First-principles data

Crystal	Space group	Functional	Bader charge of B (on the site beside 4 As) [e]	Bader charge of As (on the site beside 4 B) [e]
BAs	F-43m	r²SCAN	0.21	-0.21